Task: estimate the r2SCAN with spin–orbit coupling result for Ca2CdO2Cl2 (space group C2/m).
Answer: r²SCAN bandgap including SOC 3.96 eV

Q: What does r2SCAN with spin–orbit coupling give for Na2PdCr2O8 (space group P-1)?
A: The r²SCAN bandgap including SOC is 1.18 eV.